{"formula": "HfTi3N", "sg": "C2/m", "case": "(401) surface", "xc": "DFT (r2SCAN)", "surface energy [J/m²]": 2.10}
{"formula": "Ba₅Al₂Sb₆", "sg": "Pbam", "case": "elements: metals", "xc": "r2SCAN+rVV10", "energy of the cheapest swap of two unlike atoms [eV]": 2.00}
{"formula": "Y₃₁HfAg₃₂", "sg": "Im3̄m", "xc": "DFT (r2SCAN)", "net moment [μB per atom]": 0.00}
{"formula": "Mg(ClO₃)₂·2H₂O", "sg": "P2₁/c", "xc": "r2SCAN+rVV10", "density [g/cm³]": 2.35, "energy above competing phases [meV/atom]": 56, "cohesive energy [eV/atom]": 3.32}
{"formula": "SrMg4Ag", "sg": "Cmcm", "xc": "DFT (r2SCAN)", "volume [Å³ per atom]": 26.2}
{"formula": "ZnBeTe2", "sg": "P-4m2", "case": "neutral Zn vacancy", "xc": "DFT (r2SCAN)", "change of the net moment by a vacancy [μB]": 0.00}
{"formula": "Li₄FeW₂SbO₁₂", "sg": "P1", "xc": "r2SCAN+U", "density [g/cm³]": 6.30, "energy above competing phases [meV/atom]": 42}
{"formula": "MgCd₃O₄", "sg": "P4̄3m", "case": "interstitial F (Fᵢ)", "xc": "r2SCAN, against HSE06's band edges", "defect's acceptor level, above the valence-band top [eV]": 0.86, "defect's deepest level, from the nearer band edge [eV]": 0.86}
{"formula": "Cd₄MnTe₅", "sg": "I4̄", "xc": "DFT (r2SCAN)", "volume [Å³ per atom]": 34.5}
{"formula": "Nb2C", "sg": "P-3m1", "xc": "RPBE", "remark": "−1.11 eV on another face", "adsorption energy of H by RPBE [eV]": -1.311}
{"formula": "Ca₄Ta₆O₁₉", "sg": "I23", "case": "interstitial N (Nᵢ)", "xc": "r2SCAN, against HSE06's band edges", "defect's donor level, below the conduction-band bottom [eV]": 0.97, "defect's acceptor level, above the valence-band top [eV]": 3.47, "defect's deepest level, from the nearer band edge [eV]": 1.90}
{"formula": "Mg₁₆PS₁₅", "sg": "Fmm2", "xc": "r2SCANh", "remark": "the magnetic order is undecided", "net moment [μB per atom]": 0.03}
{"formula": "Na₃La₂(BO₃)₃", "sg": "Amm2", "xc": "hybrid DFT (HSE06)", "theoretical least direct gap [eV]": 5.49}
{"formula": "NiVTe₂", "sg": "P3̄m1", "xc": "DFT (r2SCAN)", "largest atomic moment [μB]": 2.41, "magnetisation [T]": 0.00, "size of the spin polarisation at Fermi level [%]": 0.00}
{"formula": "Cs8Sm8Ge7SiSe32", "sg": "P1", "xc": "HSEsol", "remark": "4f moments left out", "net moment [μB per atom]": 0.00}
{"formula": "Pt₂ZnAl", "sg": "P4/mmm", "xc": "DFT (r2SCAN)", "bulk modulus [GPa]": 198}